Compound, System, Method, Remark, Result
amorphous HfO2 on amorphous InGaZnO4, O atom (bonded to 1 Ga at 1.86 Å and 2 Zn at 1.87 to 1.90 Å; 1.2 Å into the amorphous InGaZnO4 from the interface) in a stack, r2SCAN ΔSCF on HSE06 geometries, atoms' shifts narrowly missed their lab check; one small model of the interface, core-level O 1s binding-energy shift (relative to the mean line inside the amorphous InGaZnO4) -0.64 eV
"TiN(111), with a full layer of O in the places of the next N, and H on one O in three", "O atom (bonded to O, and to Ti of the surface; one of 2 alike) of intact adsorbed O2, coverage 1.08 per nm²", RPBE ΔSCF on r2SCAN+rVV10 geometries, "not checked against measurements; an idealized termination; at best metastable, as a reacted form is lower; a bond of the surface opens", "core-level O 1s binding-energy shift (relative to O bonded to 2 H in gaseous H2O, after adding the adsorbate-free surface's work function) -5.20 eV"